Simulation summary

crystal & space group & functional & n-type Fermi-level pinning position below the conduction band edge [eV] & p-type dopability limit above the valence band edge [eV] \\
\hline
Sc2GeSe4 & No. 227 & the study of doping limits (r²SCAN+rVV10, against HSE06's band edges) & 1.10 & -0.35 \\